| formula | symmetry | theory | result |
|---|---|---|---|
| TiZnSn | Amm2 | r²SCAN | density of states at the Fermi level 0.44 per eV per atom |
| LiYbBi | Pnma | r²SCAN+rVV10 | absorption cross section per particle volume (C_abs/V) for a small sphere immersed in water, 400 to 700 nm 5.9 μm²/μm³; absorption cross section per particle volume (C_abs/V) for a small sphere immersed in water, 700 to 1350 nm 3.6 μm²/μm³ |
| tetragonal Mn5Pd4Au | P4/mmm | r²SCAN | bandgap calculated with spin–orbit coupling (SOC) 0.00 eV |
| monoclinic Sr2CuNpO6 | C2/m | r²SCAN | electron effective mass 5.40 m₀ |